Crystal & System & Method & Remark & Quadrupole coupling C_Q of ¹⁷O [MHz] \\
\hline
amorphous InGaZnO4 (cooled at 3 K/ps) & O atom (bonded to 1 In, 1 Ga and 1 Zn; 3.12 Å from the defect) at an O vacancy (charge 0; the missing O was bonded to 3 In; nearest metals In at 1.9 Å, In at 2.0 Å, In at 2.1 Å, Zn at 2.9 Å and Ga at 3.4 Å) & LAK on r2SCAN geometries & such values missed their lab check; a learned potential made the glass & 4.39 \\